Calculated properties

bare Cu(100) surface, ordered monolayer of the thiol C6H6S (R-SH → RS* + ½ H2, R = phenyl), 3.94 molecules/nm², 2 per cell
functional: optB88-vdW on rev-vdW-DF2 geometries
remark: not checked against measurements; noisy by about 0.05 eV
work function of the uncoated surface: 4.84 eV

bare Mo(110) surface, ordered monolayer of the carboxylic acid C13H23F3O2 (R-COOH → RCOO* + ½ H2, R = 12,12,12-trifluorododecyl), 4.09 molecules/nm², 2 per cell
functional: r2SCAN+rVV10 on rev-vdW-DF2 geometries
remark: not checked against measurements
work function of the uncoated surface: 4.77 eV